First-principles data

formula	symmetry	theory	result
tetragonal CP2Sr2Y2	P4/mmm	r2SCAN	density 3.52 g/cm³; energy above competing phases 26 meV/atom; cohesive energy 4.85 eV/atom; states at Fermi level 0.16 per eV per atom
NiAs-type CuSn	-	r2SCAN	density 8.14 g/cm³; cohesive energy 3.57 eV/atom; states at Fermi level 0.311 per eV per atom